Within r²SCAN+rVV10, melt-quenched amorphous Te₀.₈₈Ge₀.₁₂ (remark: a learned potential made the glass) is found to have a density ρ of 5.619 g/cc, a Young's modulus E of 19.3 GPa, a mean coordination number (MCN) of 2.42 and a ΔE_form of 0.101 eV atom⁻¹.

Within r2SCAN, melt-quenched amorphous Si₀.₆₃La₀.₃₇Ox (remark: a learned potential made the glass) is found to have a total dielectric constant (electronic + ionic) of 10.7.

amorphous Ge50Ga18Se32 was studied in r²SCAN with HSE06's shift (remark: a learned potential made the glass; this method failed a lab check: Tauc gap, between like materials), where its calculated optical band gap (Tauc) equals 0.798 eV.

melt-quenched amorphous Ge₀.₈₉Ga₀.₁₁Ox was studied in r²SCAN with HSE06's shift (remark: a learned potential made the glass), where its calculated optical band gap (Tauc) equals 4.50 eV and its n (λ = 633 nm) equals 1.660.

melt-quenched amorphous Te₀.₂₈₆As₀.₂₇Se₀.₂₆₄Si₀.₁₃Ge₀.₀₅ was studied in r²SCAN+D3 (remark: a learned potential made the glass), where its energy of formation per atom equals -0.0606 eV atom⁻¹.

Within r²SCAN with HSE06's shift, melt-quenched amorphous germanium-arsenic-selenium (30 at.% Ge, 40 at.% As and 30 at.% Se) (remark: a learned potential made the glass) is found to have a n (λ = 1550 nm) of 3.554.

Within r2SCAN, melt-quenched amorphous Ge₀.₃₆S₀.₃₁Te₀.₁₉Sn₀.₁₄ (remark: a learned potential made the glass) is found to have a total dielectric constant (electronic + ionic) of 28.3.

Within r²SCAN with HSE06's shift, Ga–Ge–As–Se glass (16 at.% Ga, 23 at.% Ge, 22 at.% As and 39 at.% Se) (remark: a learned potential made the glass) is found to have a n (λ = 1550 nm) of 3.261.

Within r2SCAN, melt-quenched amorphous aluminum lanthanum silicon oxynitride (Al₀.₇₃La₀.₁₉Si₀.₀₈O₀.₆₁₆N₀.₆₁₆) (remark: a learned potential made the glass) is found to have a total dielectric constant (electronic + ionic) of 12.8.

melt-quenched amorphous Ti₀.₈₅Nb₀.₁₅Ox was studied in r²SCAN with HSE06's shift (remark: a learned potential made the glass), where its calculated optical band gap (Tauc) equals 3.98 eV and its n (λ = 633 nm) equals 2.413.

melt-quenched amorphous Te₀.₇Ge₀.₁₅In₀.₁₅ was studied in r²SCAN with HSE06's shift (remark: a learned potential made the glass), where its n (λ = 1550 nm) equals 4.293.

melt-quenched amorphous Si₀.₅Al₀.₂₁La₀.₁₇Sr₀.₁₂Ox was studied in r²SCAN+rVV10 (remark: a learned potential made the glass), where its density ρ equals 3.625 g/cc, its Young's modulus E equals 79.1 GPa, its average cation coordination equals 4.94, its average bond length equals 2.042 angstrom and its ΔE_form equals -3.24 eV atom⁻¹.